Simulation summary

Within r²SCAN+U, CaY8Ni3F32 [C2/m] is found to have a crystal density of 4.30 g/cm^3 and an energy above the convex hull of competing phases of 67 meV/atom.